When the gas-phase reaction SiH2(PH3) → SiH2 + PH3 is calculated with ωB97M(2)//PBE0-D3(BJ) (remark: not checked against measurements), the bond dissociation enthalpy at 298 K is 97.5 kJ/mol. We ran DFT-PBEsol on monoclinic (P21/c) ZrO2 with Ga on 6.25% of the cation sites and V on 6.25% of the cation sites (stress-free, one quasi-random Zr28Ga2V2O64 cell) (remark: not checked against measurements) and found that its shortest edge of the pseudocubic cell is 5.099 Å, its middle edge of the pseudocubic cell is 5.149 Å and its longest edge of the pseudocubic cell is 5.322 Å. When penetration of atomic carbon into the silicon-terminated (011) surface of IrSi (axes b < a < c, 1.3 C atoms/nm², from its most stable site up to 2.15 Å deep to that 2.15 to 4.3 Å deep) is calculated with r²SCAN+rVV10 + harmonic transition-state theory on rescaled rev-vdW-DF2 geometries and vibrations (remark: not checked against measurements; a whole plane shifted sideways, so it may depend on the slab's size), the log10 of the rate constant in s⁻¹ (200 °C) is -4.0, the log10 of the rate constant in s⁻¹ (300 °C) is -1.1 and the log10 of the rate constant in s⁻¹ (400 °C) is 1.0. We ran HSE06 on r²SCAN geometries on an O atom (bonded to 2 Ga and 1 Zn at 1.80 to 1.99 Å) in a-InGaZnO4 (cooling rate 3 K/ps) (pristine, quenched model 4) (remark: such values missed their lab check; a learned potential made the glass) and found that its quadrupole coupling C_Q of ¹⁷O is 5.30 MHz.